Ba2Y2LiAg3 [I4mm] (-1.5% uniaxial strain along [001]) was studied in LAK, where its density of electronic states g(E) within roughly 0.2 eV on either side of the Fermi level equals 0.869 states/eV per atom.
Within r2SCAN, Nb3W intermetallic [Pm-3n, no. 223] is found to have a density of electronic states g(E) within roughly 0.2 eV on either side of the Fermi level of 1.189 states/eV per atom.
Within vdW-DF-cx, the molybdenum silicide Mo2Si [P4/nmm, no. 129] (cell parameters taken from Ti2Si) is found to have a density of electronic states g(E) within roughly 0.2 eV on either side of the Fermi level of 0.764 states/eV per atom.
Mo4Pt3Ir intermetallic [Cmm2, no. 35] was studied in HSE06, where its density of electronic states g(E) within roughly 0.2 eV on either side of the Fermi level equals 0.432 states/eV per atom.